PBEsol on HSE06 geometries predicts that interstitial O next to interstitial O in monoclinic HfO2 in P21/c (charge -1, spin 1/2, about C1 symmetry) (remark: this charge is never the stable one) has a N↑ − N↓ summed over all Hf atoms of -0.02 electrons and a N↑ − N↓ summed over all O atoms of 1.02 electrons.